At the PBEsol level, Hf4MnRh3 (P4/mmm) shows a lattice constant a of 3.213 Å and a lattice constant c of 12.72 Å.